Simulation summary

With MACE-MPA-0 (machine-learned potential), we obtain for BaBiS₃ (space group Pm3̄m, no. 221) a volume of 29.5 Å3/atom.
With vdW-DF-cx, we obtain for C15 TaCo2 (space group Fd-3m) a DOS within ~0.2 eV of E_F of 1.639 states/eV per atom and a largest atomic spin magnetic moment of 0.004 μ_B.
With PBEsol, we obtain for PbSn2ZnSe4 (space group Pmm2) (on the lattice of PbSn2ZnS4) a DOS within ~0.2 eV of E_F of 0.147 states/eV per atom.
With r²SCAN, we obtain for Zr₄IrPdP₂ (space group Pm, no. 6) a calculated density of 8.283 g/cc, a mean nearest-neighbor separation of 2.606 angstrom, an a of 5.369 angstrom, a unit-cell edge length b of 3.774 angstrom, a lattice parameter c of 7.636 angstrom and a cell angle beta (conventional cell) of 109.9 deg.
Calculations on Ba3CaSn2O9 (space group P-3m1) with r²SCAN yield a volume of 15.3 Å3/atom.
With PBEsol, we obtain for WV₃O₈ (space group Cmmm, no. 65) ((001) biaxial strain, ε = -2%) a magnetic moment of 0.40 μB/atom.
Calculations on ZnMg4S2Se3 (space group I-4m2) with PBEsol (remark: doubtful) yield a hole effective mass (harmonic mean over directions) of 0.554 m_e.
Calculations on Ag₂CuAl₃ (space group P3m1, no. 156) with PBEsol yield a volume of 15.5 Å3/atom.